formula, case, functional, remark, Bader charge of C (ground state) [e], "Bader charge of C (with the core hole, counting its charge) [e]", adsorbate's gain of Bader electrons with the core hole (which overstates the charge transfer), range of the initial-state C 1s shifts over the like atoms (highest less lowest) [eV]
α-cristobalite SiO₂ (101) with silanol number αOH = 4.9 nm⁻² (single silanols), "C atom (in C6H17HfN2Se; bonded to 3 H and N; one of 2 alike) of the adsorbed product of the step O-Hf(NEtMe)3* + H2Se → O-Hf(NEtMe)2(SeH)* + HNEtMe (earlier: Hf(NEtMe)4 binds at O-H and loses NEtMe as HNEtMe), surface concentration Γ = 0.61 nm⁻²", r2SCAN on r2SCAN+rVV10 geometries, the product may have lower forms, 0.45, -0.75, 0.09, 0.26